Simulation summary

formula & symmetry & functional & result \\
\hline
ZrNiCu$_{2}$O$_{4}$ & P2/m & DFT-r2SCAN & maximum atom-resolved spin moment 1.651 μ_B \\
InSbO$_{3}$ & Pna2$_{1}$ & DFT-r2SCAN & electron effective mass 0.92 m0 \\